hydrogen interstitial (H_i) in a-In-Ga-Zn-O with In:Ga:Zn = 1:2:1, sample-averaged value / HISS + transition-state theory with r2SCAN prefactors (remark: a learned potential made the glass; the activation energy is too high, to judge by measurements) / log10 of the defect's diffusivity in cm²/s (charge +1, at 100 °C) -19.4 / log10 of the defect's diffusivity in cm²/s (charge +1, at 200 °C) -15.6 / log10 of the defect's diffusivity in cm²/s (charge +1, at 300 °C) -13.1 / log10 of the defect's diffusivity in cm²/s (charge +1, at 400 °C) -11.4
non-crystalline In–Ga–Zn oxide with [In]:[Ga]:[Zn] = 1:1:2, O atom (bonded to 2 Ga and 1 Zn; 3.50 Å from the defect) at an O vacancy holding two H (charge +2; as one H on metal and a hydroxyl; the missing O was bonded to 1 In and 3 Zn; nearest metals Zn at 2.0 Å, Zn at 2.0 Å, In at 2.1 Å, Zn at 2.4 Å and Zn at 3.6 Å) / r²SCAN (remark: not checked against measurements; a learned potential made the glass; without the cell's charged background, about 0.2 eV higher per unit of positive charge; with the core hole its sign may differ) / initial-state O 1s binding-energy shift (relative to its element's mean in the defect-free film) 0.07 eV / initial-state O 1s binding-energy shift (relative to the same atom without the defect) 0.31 eV